Crystal	Symmetry	Case	Functional	Remark	Result
LuNiSi2	Cmcm	r2SCAN structure, axes a < c < b	PBEsol + Boltzmann transport with a constant relaxation time	the same calculation in r2SCAN missed its lab check on Hall coefficients for a constant mean free path; a component's sign depends on the scattering that is assumed	ordinary RH at 295 K (H ∥ a, low-field limit, negative if electron-like) 2.92 ×10⁻¹⁰ m³/C; low-field Hall coefficient R0 for H ∥ b at T = 295 K -0.461 ×10⁻¹⁰ m³/C; 295 K low-field ordinary Hall coefficient (B along c, electrons negative, holes positive) 1.81 ×10⁻¹⁰ m³/C; ordinary Hall coefficient R0 in the weak-field limit at 295 K, averaged over directions (negative for electron-like carriers) 1.43 ×10⁻¹⁰ m³/C
tetragonal AlI2Pd5	I4/mmm, no. 139	r2SCAN structure	r²SCAN + Boltzmann transport with a constant relaxation time	this method missed its lab check on Hall coefficients for a constant mean free path; without dispersion, so weakly bound layers or chains may lie too far apart; so anisotropic that a polycrystal's value can lie far from the mean	ordinary RH at 295 K (H ∥ a, low-field limit, negative if electron-like) -1.37 ×10⁻¹⁰ m³/C; 295 K low-field ordinary Hall coefficient (B along c, electrons negative, holes positive) -10.4 ×10⁻¹⁰ m³/C; ordinary Hall coefficient R0 in the weak-field limit at 295 K, averaged over directions (negative for electron-like carriers) -4.38 ×10⁻¹⁰ m³/C
tetragonal Cd4Pt2Sr	P4_2/mnm, no. 136	r2SCAN structure	LAK + Boltzmann transport with a constant relaxation time	the same calculation in r2SCAN missed its lab check on Hall coefficients for a constant mean free path; a component's sign depends on the scattering that is assumed	ordinary RH at 295 K (H ∥ a, low-field limit, negative if electron-like) 1.06 ×10⁻¹⁰ m³/C; 295 K low-field ordinary Hall coefficient (B along c, electrons negative, holes positive) 2.08 ×10⁻¹⁰ m³/C; ordinary Hall coefficient R0 in the weak-field limit at 295 K, averaged over directions (negative for electron-like carriers) 1.40 ×10⁻¹⁰ m³/C
Li5Sn2	R-3m	r2SCAN structure	HSE06 + Boltzmann transport with a constant relaxation time	the same calculation in r2SCAN missed its lab check on Hall coefficients for a constant mean free path	ordinary RH at 295 K (H ∥ a, low-field limit, negative if electron-like) 4.21 ×10⁻¹⁰ m³/C; 295 K low-field ordinary Hall coefficient (B along c, electrons negative, holes positive) 3.50 ×10⁻¹⁰ m³/C; ordinary Hall coefficient R0 in the weak-field limit at 295 K, averaged over directions (negative for electron-like carriers) 3.97 ×10⁻¹⁰ m³/C
Lu2MgGe2	P4/mbm	r2SCAN structure	r²SCAN with spin–orbit coupling + Boltzmann transport with a constant relaxation time	the same calculation in r2SCAN missed its lab check on Hall coefficients for a constant mean free path	ordinary RH at 295 K (H ∥ a, low-field limit, negative if electron-like) -1.35 ×10⁻¹⁰ m³/C; 295 K low-field ordinary Hall coefficient (B along c, electrons negative, holes positive) 16.7 ×10⁻¹⁰ m³/C; ordinary Hall coefficient R0 in the weak-field limit at 295 K, averaged over directions (negative for electron-like carriers) 4.66 ×10⁻¹⁰ m³/C
tetragonal HfSiV	P4/nmm, no. 129	r2SCAN structure	r²SCAN + Boltzmann transport with a constant relaxation time	this method missed its lab check on Hall coefficients for a constant mean free path; so anisotropic that a polycrystal's value can lie far from the mean	ordinary RH at 295 K (H ∥ a, low-field limit, negative if electron-like) 3.34 ×10⁻¹⁰ m³/C; 295 K low-field ordinary Hall coefficient (B along c, electrons negative, holes positive) 0.239 ×10⁻¹⁰ m³/C; ordinary Hall coefficient R0 in the weak-field limit at 295 K, averaged over directions (negative for electron-like carriers) 2.31 ×10⁻¹⁰ m³/C
CrB-type vanadium monoboride	Cmcm, no. 63	r2SCAN structure, axes c < a < b	LAK + Boltzmann transport with a constant mean free path	the same calculation in r2SCAN missed its lab check	ordinary RH at 295 K (H ∥ a, low-field limit, negative if electron-like) -6.15 ×10⁻¹⁰ m³/C; low-field Hall coefficient R0 for H ∥ b at T = 295 K -3.28 ×10⁻¹⁰ m³/C; 295 K low-field ordinary Hall coefficient (B along c, electrons negative, holes positive) -9.37 ×10⁻¹⁰ m³/C; ordinary Hall coefficient R0 in the weak-field limit at 295 K, averaged over directions (negative for electron-like carriers) -6.27 ×10⁻¹⁰ m³/C
FeB-type titanium monoboride	-	r2SCAN structure, axes b < c < a	r²SCAN + Boltzmann transport with a constant mean free path	this method missed its lab check; so anisotropic that a polycrystal's value can lie far from the mean	ordinary RH at 295 K (H ∥ a, low-field limit, negative if electron-like) 0.245 ×10⁻¹⁰ m³/C; low-field Hall coefficient R0 for H ∥ b at T = 295 K 1.92 ×10⁻¹⁰ m³/C; 295 K low-field ordinary Hall coefficient (B along c, electrons negative, holes positive) 0.418 ×10⁻¹⁰ m³/C; ordinary Hall coefficient R0 in the weak-field limit at 295 K, averaged over directions (negative for electron-like carriers) 0.859 ×10⁻¹⁰ m³/C
orthorhombic B2CoW2	Immm, no. 71	r2SCAN structure, axes a < b < c	PBEsol + Boltzmann transport with a constant relaxation time	the same calculation in r2SCAN missed its lab check on Hall coefficients for a constant mean free path; the mean Hall coefficient's sign depends on the scattering that is assumed	ordinary RH at 295 K (H ∥ a, low-field limit, negative if electron-like) 0.139 ×10⁻¹⁰ m³/C; low-field Hall coefficient R0 for H ∥ b at T = 295 K -1.61 ×10⁻¹⁰ m³/C; 295 K low-field ordinary Hall coefficient (B along c, electrons negative, holes positive) 1.08 ×10⁻¹⁰ m³/C; ordinary Hall coefficient R0 in the weak-field limit at 295 K, averaged over directions (negative for electron-like carriers) -0.132 ×10⁻¹⁰ m³/C
orthorhombic NiScSn	Pnma, no. 62	r2SCAN structure, axes b < a < c	LAK + Boltzmann transport with a constant relaxation time	the same calculation in r2SCAN missed its lab check on Hall coefficients for a constant mean free path; so anisotropic that a polycrystal's value can lie far from the mean	ordinary RH at 295 K (H ∥ a, low-field limit, negative if electron-like) 7.31 ×10⁻¹⁰ m³/C; low-field Hall coefficient R0 for H ∥ b at T = 295 K 0.956 ×10⁻¹⁰ m³/C; 295 K low-field ordinary Hall coefficient (B along c, electrons negative, holes positive) 2.41 ×10⁻¹⁰ m³/C; ordinary Hall coefficient R0 in the weak-field limit at 295 K, averaged over directions (negative for electron-like carriers) 3.56 ×10⁻¹⁰ m³/C
Nb7Ru6B8	P6/m	r2SCAN structure	r²SCAN + Boltzmann transport with a constant mean free path	this method missed its lab check; a component's sign depends on the scattering that is assumed; the bands' parts of the mean Hall coefficient nearly cancel, so unequal scattering could change even its sign; so anisotropic that a polycrystal's value can lie far from the mean	ordinary RH at 295 K (H ∥ a, low-field limit, negative if electron-like) 3.10 ×10⁻¹⁰ m³/C; 295 K low-field ordinary Hall coefficient (B along c, electrons negative, holes positive) -9.88 ×10⁻¹⁰ m³/C; ordinary Hall coefficient R0 in the weak-field limit at 295 K, averaged over directions (negative for electron-like carriers) -1.23 ×10⁻¹⁰ m³/C
hexagonal LuPdSn	P-62m, no. 189	r2SCAN structure	PBEsol + Boltzmann transport with a constant mean free path	the same calculation in r2SCAN missed its lab check; so anisotropic that a polycrystal's value can lie far from the mean	ordinary RH at 295 K (H ∥ a, low-field limit, negative if electron-like) 0.988 ×10⁻¹⁰ m³/C; 295 K low-field ordinary Hall coefficient (B along c, electrons negative, holes positive) 22.3 ×10⁻¹⁰ m³/C; ordinary Hall coefficient R0 in the weak-field limit at 295 K, averaged over directions (negative for electron-like carriers) 8.08 ×10⁻¹⁰ m³/C
tetragonal Ga3Ta5	I4/mcm, no. 140	r2SCAN structure	r²SCAN + Boltzmann transport with a constant relaxation time	this method missed its lab check on Hall coefficients for a constant mean free path; so anisotropic that a polycrystal's value can lie far from the mean	ordinary RH at 295 K (H ∥ a, low-field limit, negative if electron-like) 8.15 ×10⁻¹⁰ m³/C; 295 K low-field ordinary Hall coefficient (B along c, electrons negative, holes positive) 8.63 ×10⁻¹⁰ m³/C; ordinary Hall coefficient R0 in the weak-field limit at 295 K, averaged over directions (negative for electron-like carriers) 8.31 ×10⁻¹⁰ m³/C
Lu3NiGa5	P-62m	r2SCAN structure	HSE06 + Boltzmann transport with a constant mean free path	the same calculation in r2SCAN missed its lab check; the mean Hall coefficient's sign depends on the scattering that is assumed	ordinary RH at 295 K (H ∥ a, low-field limit, negative if electron-like) 0.577 ×10⁻¹⁰ m³/C; 295 K low-field ordinary Hall coefficient (B along c, electrons negative, holes positive) -6.04 ×10⁻¹⁰ m³/C; ordinary Hall coefficient R0 in the weak-field limit at 295 K, averaged over directions (negative for electron-like carriers) -1.63 ×10⁻¹⁰ m³/C
La2Ni5C3	P4/mbm	r2SCAN structure	r²SCAN + Boltzmann transport with a constant mean free path	this method missed its lab check	ordinary RH at 295 K (H ∥ a, low-field limit, negative if electron-like) 27.8 ×10⁻¹⁰ m³/C; 295 K low-field ordinary Hall coefficient (B along c, electrons negative, holes positive) 49.7 ×10⁻¹⁰ m³/C; ordinary Hall coefficient R0 in the weak-field limit at 295 K, averaged over directions (negative for electron-like carriers) 35.1 ×10⁻¹⁰ m³/C
orthorhombic B2Mo2Ru	Pnnm, no. 58	r2SCAN structure, axes c < a < b	r²SCAN + Boltzmann transport with a constant mean free path	this method missed its lab check; the mean Hall coefficient's sign depends on the scattering that is assumed; the bands' parts of the mean Hall coefficient nearly cancel, so unequal scattering could change even its sign; so anisotropic that a polycrystal's value can lie far from the mean	ordinary RH at 295 K (H ∥ a, low-field limit, negative if electron-like) -1.68 ×10⁻¹⁰ m³/C; low-field Hall coefficient R0 for H ∥ b at T = 295 K 1.64 ×10⁻¹⁰ m³/C; 295 K low-field ordinary Hall coefficient (B along c, electrons negative, holes positive) 0.759 ×10⁻¹⁰ m³/C; ordinary Hall coefficient R0 in the weak-field limit at 295 K, averaged over directions (negative for electron-like carriers) 0.239 ×10⁻¹⁰ m³/C